Computed values

Compound  Case  Method  Remark  d_min(Cl_molecule–H_inhibitor) [Å]  Vertical position of the precursor's W atom relative to the topmost non-hydrogen atom of the unperturbed layer, positive above [Å]  net Bader charge of the adsorbed molecule [e]
bare W(110)  WOCl4 adsorbed on a full inhibitor layer of butanethiol (bound by BuSH → C4H9S* + ½ H2; 6.1 per nm²), less one molecule per cell,, 1.48 nm² cell  r2SCAN+rVV10  it binds more strongly between the inhibitors; the adsorbed precursor is ionized, so this holds only at about one per cell; the reference layer relaxed to a lower form  2.57  1.0  -0.76